Calculated properties

| Formula | Case | Functional | Remark | Ground-state partial charge on Si from Bader analysis [e] | Si Bader charge (core-hole state, incl. hole charge) [e] | Extra electrons in the adsorbate's Bader volumes with the core hole relative to the ground state (overestimate of charge transfer) |
|---|---|---|---|---|---|---|
| amorphous SiO2 with 4.1 OH per nm² | Si atom (in C2H6Si; bonded to 2 C, and to 2 O of the surface) of the adsorbed product of the step O-H* + O-SiMe2(NMe2)* → (O)2SiMe2* + HNMe2 (earlier: SiMe2(NMe2)2 binds at O-H and loses NMe2 as HNMe2), coverage 0.69 per nm² | r²SCAN on r²SCAN+rVV10 geometries | one small patch, and a learned potential made the glass; the surface is metastable, as it has a lower form; the product may have lower forms | 3.00 | 2.57 | 0.38 |